Compound	System	Functional	Remark	Result
α-cristobalite SiO2(101) with a surface NH2 density of 4.9 nm⁻²	reaction N-H* + SiH2(NEt2)2 → N-SiH2(NEt2)* + HNEt2 (first ligand exchange), calculated in a cell of 1.63 square nanometers	HSE06-D3(BJ)//r2SCAN+rVV10	not checked against measurements; the surface is metastable, as it has a lower form	E_ads before reaction (negative = bound) -0.96 eV; ΔE from infinitely separated reactants to infinitely separated products -0.49 eV; E_rxn at the preferred site among those considered (non-interacting reactants to non-interacting products) -0.64 eV; pre-desorption reaction energy E_rxn (vs. separated reactants) -0.89 eV; volatile by-product desorption energy 0.40 eV
Si(111) with a single hydrogen atom chemisorbed on each first-layer silicon atom	etch step (*Si)3Si(OCH3) + H2O(g) → (*Si)2Si(OCH3)(OH) + *SiH (H2O breaking the Si-Si back bond), computational cell spanning 1.15 nm² in the surface plane	RPBE//r2SCAN+rVV10	not checked against measurements	E_ads of the reactant (negative if bound) -0.03 eV; energy change on forming the product from the separated reactants 0.54 eV
fluorinated α-Al2O3 (0001) surface with an F coverage of 10.2 nm⁻²	ligand transfer F* + BCl3 → Cl* + BFCl2, which hands Cl to a top Al atom (originally bonded to 2 O and 2 F; already with 1 Cl in place of as many F), simulation cell with a 1.37 nm² cross-section parallel to the surface	RPBE//r2SCAN+rVV10	not checked against measurements; the starting surface has a lower form	reactant adsorption energy before reaction (negative means binding) 0.43 eV; ΔE_r from isolated reactants to desorbed products 0.91 eV; energy of the adsorbed product state with respect to the separated reactants 1.04 eV; ΔE_des of the gaseous product -0.14 eV
clean Ge(001) 2×1	reaction GeH3SiH3(g) → GeH2SiH3* + H* (dissociative adsorption) at the two atoms of one dimer (bare Ge and bare Ge), cell cross-section 2.56 nm² parallel to the surface	RPBE//r2SCAN+rVV10	not checked against measurements	reactant adsorption energy (negative if bound) 0.19 eV; E(product) − E(separated reactants) -0.90 eV
NH2/NH-terminated a-Si3N4 (4.3 NH2 nm⁻², 4.3 NH nm⁻²)	etch step (*N)Si(OH)3 + H2O(g) → *NH + Si(OH)4(g) (H2O breaking the last Si-N back bond, with a neighbouring group of the surface as the proton's relay; once the site has reacted with 2 H2O), surface Si with pre-reaction bonds to O of 1.62, 1.64 and 1.64 Å and to N of 1.75 Å, of which the 1.75 Å one breaks, lateral cell area 1.16 nm²	RPBE//r2SCAN+rVV10	not checked against measurements; one patch of a glass that a learned potential made; one site of one small amorphous model; the surface is metastable, as it has a lower form	E_ads of the reactant (negative if bound) -0.21 eV
hydroxylated monoclinic HfO2(001), with 7.6 bridging OH per nm²	reaction O-Zr(C5H5)(NMe2)2* + H2O → O-Zr(C5H5)(NMe2)(OH)* + HNMe2 (co-reactant's ligand exchange; following O-H* + ZrCp(NMe2)3 → O-Zr(C5H5)(NMe2)2* + HNMe2; the grafted Zr is bonded to two O and one OH of the surface), calculated in a cell of 1.06 square nanometers	r2SCAN+rVV10	not checked against measurements	E_ads before reaction (negative = bound) -1.00 eV; ΔE from infinitely separated reactants to infinitely separated products -0.41 eV; E_rxn at the preferred site among those considered (non-interacting reactants to non-interacting products) -1.25 eV; pre-desorption reaction energy E_rxn (vs. separated reactants) -1.27 eV; volatile by-product desorption energy 0.86 eV
non-crystalline GaF3	ligand transfer F* + TiCl4 → Cl* + TiFCl3, which hands Cl to a top Ga atom (originally bonded to 5 F), simulation cell with a 1.39 nm² cross-section parallel to the surface	rev-vdW-DF2//r2SCAN+rVV10	not checked against measurements; a ligand has nearly transferred in the adsorbed state; one site of one small amorphous model	reactant adsorption energy before reaction (negative means binding) -1.05 eV